Calculated properties

Calculations on Fe2Ti3ZrAs3 in #38 with HSE06 (remark: doubtful) yield an enthalpy of formation of -0.80 eV atom⁻¹.
Calculations on LuY2Co9 in R-3m with SevenNet-0 (machine-learned potential) yield an enthalpy of formation of -0.20 eV atom⁻¹.
With PBEsol, we obtain for CdPb2S3 in #71 an enthalpy of formation of -0.53 eV atom⁻¹.
Calculations on ordered Ba2SiTe3.5S0.5 in #6 with HSE06 (remark: doubtful: it includes the strain energy of another functional's geometry) yield an enthalpy of formation of -1.32 eV atom⁻¹.